* clean anatase TiO$_{2}$(101), reaction Ti* + HfCl4(g) → [1 Hf in Ti's place]* + TiCl4(g) at a top Ti atom (originally bonded to 5 O), 1.55 nm² supercell: rev-vdW-DF2//r2SCAN+rVV10 (remark: not checked against measurements) reaction energy ΔE of the surface conversion 0.11 eV
* amorphous phase of In-Ga-Zn-O with 1:1:4 cation stoichiometry, O atom (bonded to 2 In and 2 Zn; 3.09 Å from the defect) at interstitial H (charge -1; as H on metal; nearest metals In at 1.8 Å, Ga at 2.4 Å, Zn at 2.6 Å, Zn at 2.7 Å and Ga at 3.3 Å): r2SCAN (remark: not checked against measurements; a learned potential made the glass; usually not the lowest form at this charge; without the cell's charged background, about 0.2 eV higher per unit of positive charge; with the core hole its sign may differ) O 1s BE shift (initial state only) vs. mean O BE of the defect-free film -0.21 eV, initial-state chemical shift of the O 1s XPS binding energy from the same atom's defect-free value -0.32 eV
* *BH$_{2}$Cl → *BH$_{2}$ + *Cl over Ni(111): optB88-vdW//rev-vdW-DF2 (remark: not checked against measurements) reaction energy for separately adsorbed reactants and products -0.35 eV
* a-InGaZnO$_{4}$ cooled at a rate of 3 × 10¹² K/s, O atom (bonded to 1 In, 2 Ga and 1 Zn at 1.84 to 2.34 Å), quenched structure 7, no defects: r2SCAN (remark: such values missed their lab check; a learned potential made the glass) C_Q(¹⁷O) 4.23 MHz, electric field gradient asymmetry parameter 0.52
* short-circuited TiN(111)/ZrO$_{2}$(001)/TiN(111) capacitor with a polar Pca2_1 film and Ti-terminated electrodes, 8-cation-layer film, NaCl-type TiN coherently strained to it, single domain, atomically abrupt interfaces, cubic fluorite as the polarization reference: r2SCAN+rVV10 (remark: not checked against measurements; a band edge is near the Fermi level in r2SCAN+rVV10, so carriers may spill into the film) film-center-to-bulk ratio of out-of-plane polarization 85 %
* aniline adsorbed on bare cubic TaN(100), distorted, non-dissociative adsorption, θ = 0.65 nm⁻²: RPA@PBEsol//r2SCAN+rVV10 (remark: not checked against measurements; the program warned about an electronic state; the thin slab distorts; the surface is metastable, as it has a lower form) E$_{slab}$+ads − E$_{slab}$ − E$_{ads}$,free -2.00 eV
* SnCl$_{4}$ + SiH$_{4}$ → Sn(SiH$_{3}$)Cl$_{3}$ + HCl silylation transition state in the gas phase, singlet-state reaction: ωB97X-D3(BJ) magnitude of ν$_{imag}$ 1270 cm-1, r(Sn–H) for the extra bond linking the two reactants 1.98 angstrom, Sn–H Mayer BO (additional inter-reactant bond) 0.20, net Hirshfeld charge on the first reactant moiety -0.16 e
* α-cristobalite SiO2(101) with 4.9 single silanols per nm², C atom (bonded to 3 H and C; one of 8 alike) of intact adsorbed Hf(OiPr)4, coverage 0.61 per nm²: r2SCAN ΔSCF on r2SCAN+rVV10 geometries (remark: not checked against measurements; at best metastable, as a reacted form is lower) core-level C 1s binding-energy shift (relative to C bonded to 3 H and C in gaseous Hf(OiPr)4) -0.21 eV, initial-state part of the C 1s shift (relative to C bonded to 3 H and C in gaseous Hf(OiPr)4) 0.32 eV, final-state (screening) part of the C 1s shift (relative to C bonded to 3 H and C in gaseous Hf(OiPr)4) -0.53 eV
* the reaction SiHOH* → SiOH* + H* on Mo(321): rev-vdW-DF2 Si-H bond length in the transition state (breaking bond) 1.94 angstrom, magnitude of the imaginary frequency at the transition state in the rigid-slab approximation 376 cm-1, q$_{ads}$(TS), net Bader charge -0.49 e, ZPE correction to the forward barrier -0.05 eV
* InCl3 adsorbed on amorphous Al2O3 with 7.2 OH per nm², coverage 0.90 per nm², intact: ωB97M-V//r2SCAN+rVV10 (remark: not checked against measurements; one small patch, and a learned potential made the glass; counts from the monomer, though the vapour can be largely dimers; the surface is metastable, as it has a lower form; a bond of the surface opens) E$_{slab}$+ads − E$_{slab}$ − E$_{ads}$,free -2.47 eV
* gas-phase dissociation Ni(CO)(PMe3)⁺ → Ni(PMe3)⁺ + CO: ωB97M-V//ωB97X-D3(BJ) (remark: not checked against measurements; far from the other functionals; the double hybrid and the other functionals disagree) ΔE$_{diss}$(0 K) 1.37 eV
* isolated Mo adatom on Ru(0001) with 25% Al in the top layer: transition-state theory on PBEsol (remark: not checked against measurements; the added element's arrangement is assumed) single-path hopping rate in the most favourable direction at 25 °C 2.8e-12 s⁻¹, single-path hopping rate in the most favourable direction at 100 °C 1.9e-07 s⁻¹, single-path hopping rate in the most favourable direction at 250 °C 0.064 s⁻¹, single-path hopping rate in the most favourable direction at 400 °C 73 s⁻¹